Simulation summary

formula  space group  system  functional  remark  result
6H-perovskite Ir2YBa3O9 (10-10)  -  outermost layer 2 Ba (out of Ba2Ir2), subsurface 2 O, 2 O, 2 Ir (out of Ba2Ir2) and 4 O  r2SCAN meta-GGA  -  work function φ 2.55 eV
InAs1−xSbx (x = 0.889)  #216  disordered solid solution  HSE06 hybrid DFT  -  computed E_gap 0.31 eV
K2Cd(SeO3)2  R-3m  K on Cd's site, in the growth that favours it most  r²SCAN with HSE06 band edges  further charges may be stable  defect formation energy E^f for a mid-gap Fermi level 0.19 eV
cubic Hf3GeO8  #215  hydrogen interstitial defect (H(i))  HSE06 hybrid DFT  -  (+/−) thermodynamic transition level above the valence band edge 4.33 eV; (+/−) thermodynamic transition level below the conduction band edge 1.77 eV
monoclinic Sn3Ba2O8  #12  oxygen vacancy (V(O)), on the 8j site with fractional coordinates 0.09, 0.22, 0.89  r²SCAN with HSE06 band edges  further charges may be stable  (2+/0) thermodynamic transition level above the valence band edge 2.35 eV; (2+/0) thermodynamic transition level below the conduction band edge 1.52 eV
α-quartz-type gallium arsenate  -  oxygen vacancy (V(O)), Wyckoff site 6c, atomic coordinates 0.1, 0.7, 0.79  DD-RSH-CAM  further charges may be stable  (2+/0) thermodynamic transition level above the valence band edge 4.38 eV; (2+/0) thermodynamic transition level below the conduction band edge 3.57 eV
cubic hafnium(IV) nitride  #220  neutral nitrogen vacancy (V(N)), N-rich regime  r2SCAN meta-GGA  -  E_f 3.21 eV
rhombohedral Mn3NiCu2O8 (01-12)  #166  outermost layer 2 O, subsurface NiMn and, on the other side, outermost layer Cu, subsurface Mn2O4  r2SCAN meta-GGA  -  surface energy averaged over both terminations 1.05 J m-2; average isotropic surface stress (positive = tensile) 1.2 N/m
rock-salt magnesium oxide  -  sodium-for-magnesium substitution (Na(Mg))  PBE0  -  (0/−) thermodynamic transition level above the valence band edge 0.64 eV
NiAs-type magnesium telluride  -  oxygen-for-tellurium substitution (O(Te)), in the growth limit that most favours this defect  r²SCAN+rVV10 with HSE06 band edges  -  formation energy (charge +1, Fermi level at VBM) 2.03 eV; formation energy (charge 0, Fermi level at VBM) 2.17 eV; formation energy (charge -1, Fermi level at VBM) 4.16 eV; formation energy (charge -2, Fermi level at VBM) 6.17 eV
ScxY1−xAl3 (x = 0.5)  #221  disordered solid solution  r2SCAN meta-GGA  -  average Sc–Al nearest-neighbor distance 2.92 Å; average Y–Al nearest-neighbor distance 2.98 Å
D019 WCo3  P63/mmc  dilute V solute  r2SCAN meta-GGA  it replaces W  heat of solution ΔH_sol at the solubility limit 0.07 eV; ΔV on adding the solute -2.0 Å³ per solute atom; impurity magnetic moment 0.3 Bohr magnetons
clinopyroxene ZnCaGe2O6  #15  calcium antisite on the zinc site (Ca(Zn)), in the growth limit that most favours this defect  r²SCAN with HSE06 band edges  -  formation energy (charge 0, Fermi level at VBM) 0.43 eV
orthorhombic Ti3CO2 (010)  #70  outermost layer Ti, subsurface TiCO2  r2SCAN meta-GGA  -  out-of-plane displacement of outer titanium atoms (positive away from the slab centre) -0.24 Å
LuVxRh1−xO3 (x = 0.25)  #62  disordered solid solution  HSE06 hybrid DFT  -  computed E_gap 2.25 eV
orthorhombic AlZnAg2F7 (011)  #74  outermost layer 2 F, subsurface F, from the bulk band edges  r2SCAN meta-GGA  -  electron affinity (EA) 5.03 eV